compound	space group	method	remark	theoretical energy band gap [eV]
VTa9O25	I-4	HSE06	-	4.07
Li2MnSiO4 (lithium manganese orthosilicate)	Pc	r2SCAN+U	-	3.82
Ni3Pd	P63/mmc	HSE06	-	0.00
Au2SiTe3	Cc	HSE06	-	1.43
CsAcVS4	P21/m	HSE06	-	1.90
LuEuLiSe3	C2/m	HSE06	-	1.18
C13H8BrClFNO	P-1	HSE06	-	2.99
ZrU2Na2S6	C2/m	HSE06	-	0.21
TiSrKF6	Imma	HSE06	-	3.26
Hf2SbTe2	P21/m	HSE06	-	0.00
BaScTe2F	P4/mmm	HSE06	-	0.88
SnNiMgO4	Imma	HSE06	-	3.16
SrNi2Sn2O7	I4/mmm	HSE06	-	3.25
U(PO4)F	Pnma	HSE06	-	3.36
C15H12Br2O3	P-1	HSE06	-	3.72
Ce6BO6N3	P21	r2SCAN	-	0.00
RbGe2SiP3	Pmc21	HSE06	-	1.53
IrPdSb4	P21/c	r2SCAN	-	0.00
CsDyMnS3	Cmcm	HSE06	4f levels left out	3.13
Ba2GeTe5	Cm	r2SCAN+rVV10	-	0.31
hibonite (CA6)	-	GW (G0W0 from r2SCAN)	-	7.78
Ga4Rb2O7	P-31m	HSE06	-	4.74
VOSe	P3m1	HSE06	-	0.00
Ga4Zn3AgBa2	P-4m2	r2SCAN	-	0.00
MnLiNa2F6	P21/c	r2SCAN+U	-	1.72
C12H10N4O6	C2/c	r2SCAN+rVV10	-	1.99
C18H17N3OS	P-1	HSE06	-	3.62
ordered Cs0.5K0.5NaS	P4mm	HSE06	-	3.38
SrMnF4	Cmc21	HSE06	-	4.94
PuLiAs2	Pm	HSE06	-	0.00
RbP15	P-1	HSE06	-	2.01
CuMgCaGe2	I-4m2	r2SCAN	-	0.00